Sr2ZrTiO6 in P4/mcc by GGA-PBE (remark: doubtful) -> conduction-band effective mass 0.83 m_e
Li₂NbO₆Ta in C2, no. 5, +0.5% uniaxial strain along [010] by WC -> conduction-band effective mass 1.71 m_e
Al₂GaInO₆ in P-3m1, no. 164 by GGA-PBEsol -> conduction-band effective mass 0.28 m_e
ScInGa2O6 in R3, +1.5% biaxial strain in the (0001) plane, other dimensions held by GGA-PBE -> conduction-band effective mass 0.28 m_e